Computed values

Q: What does r²SCAN+rVV10 give for the reaction Y-O + HCl → Y-Cl + H-O of one molecule with one Y-O bond in amorphous phase of Y2O3 (at one 2.32 Å bond picked for a low transition state, with the attacked Y bonded to 6 O, and the leaving O to 3 Y at angles of 96° and 131° to the bond, in the product) (remark: a learned potential made the glass; other bonds change too; the molecule falls apart with no barrier)?
A: The Y–O distance (attacked atom to leaving atom) is 3.41 Å, the r(Y_attacked–Cl_molecule) is 2.95 Å, the Cl–H distance (Cl from the molecule, H the transferred atom) is 2.02 Å and the O(leaving)–H(transferred) distance is 0.98 Å.

Task: estimate the r²SCAN+rVV10 result for the reaction Y-O + NH3 → Y-NH2 + H-O of one molecule with one Y-O bond in amorphous Y2Si2O7 (at one 2.26 Å bond picked for a low transition state and for a low product, with the attacked Y bonded to 8 O, and the leaving O to 1 Si and 2 Y at angles of 98° and 141° to the bond, in the product) (remark: a learned potential made the glass; other bonds change too; the attacked bond doesn't fully break).
Answer: Y–O distance (attacked atom to leaving atom) 2.53 Å, r(Y_attacked–N_molecule) 2.29 Å, N–H distance (N from the molecule, H the transferred atom) 3.29 Å and O(leaving)–H(transferred) distance 0.99 Å